Crystal & System & Functional & Remark & Result \\
\hline
the aqueous cleavage of the Si-N bond of Si(NH2)2(OH)-NHSiH3 (a cluster model of silicon nitride) by H3PO4 & 3 further explicit waters, etchant at 1 mol/L, associative path & ωB97M-V/SMD//B3LYP-D4 & this method missed its lab check & IM3 adduct electronic energy (vs. free reactants) -123.6 kJ/mol; electronic energy of TS4 relative to separated reactants, 3 H transfers -88.3 kJ/mol; electronic energy of the fourth intermediate (an adduct) with respect to the isolated reactants -149.5 kJ/mol; electronic energy of the 5th TS (Si-N bond breaks) minus the sum of the electronic energies of the isolated reactants -103.9 kJ/mol \\
the aqueous cleavage of the B-O bond of B(OH)2-OSi(OH)3 (a cluster model of borosilicate glass) by water & 2 further explicit waters, in pure water, associative path & ωB97M-V/SMD//B3LYP-D4 & this method missed its lab check & IM3 adduct electronic energy (vs. free reactants) 7.5 kJ/mol; electronic energy of the fourth transition state relative to the separated reactants (B-O breaks and H transfer) 10.5 kJ/mol; electronic energy of the product complex relative to the isolated reactants -45.5 kJ/mol \\
breaking of the Si-N bond in a cluster model of SiCN, SiF3-N(CH3)SiH3, on reaction with HF in the aqueous phase & 3 extra explicit H2O, [etchant] = 1 M, associative pathway & ωB97M-V/SMD//B3LYP-D4 & this method missed its lab check & IM3 adduct electronic energy (vs. free reactants) -133.5 kJ/mol; electronic energy of the fourth transition state relative to the separated reactants (Si-N breaks and H transfer) -72.2 kJ/mol; electronic energy of the product complex relative to the isolated reactants -143.5 kJ/mol \\
aqueous cleavage of the Si-N bond of the silicon oxynitride cluster model Si(OSiH3)(NH2)2-NHSiH3 by two HF & 3 more waters included explicitly, 1 mol dm⁻³ etchant with its components already associated, proceeds associatively & ωB97M-V/SMD//B3LYP-D4 & this method missed its lab check & IM3 adduct electronic energy (vs. free reactants) -155.6 kJ/mol; electronic energy of TS4 relative to separated reactants, 2 H transfers -118.3 kJ/mol; electronic energy of the fourth intermediate (an adduct) with respect to the isolated reactants -153.0 kJ/mol; electronic energy of the fifth transition state relative to the separated reactants (2 H transfers) -131.4 kJ/mol; ΔE_elec of the adduct Int5 relative to infinitely separated reactants -186.0 kJ/mol; ZPE-uncorrected electronic energy of TS6 relative to separated reactants, Si-N breaking -158.8 kJ/mol \\